Simulation summary

Q: What does HSE06 give for defect complex of N_O and F near the interface of amorphous HfO2 on amorphous In2O3 (5.5 Å into the a-In2O3 from interface 1) (remark: one site in one model; a metastable level; the glass itself may hold the carrier; includes a wider rearrangement of the stack; an unsure charge correction; its depth differs with its charge; this method missed its lab check)?
A: The thermodynamic charge-state transition energy (+5/+4) measured from the valence band top of amorphous In2O3 is 0.76 eV.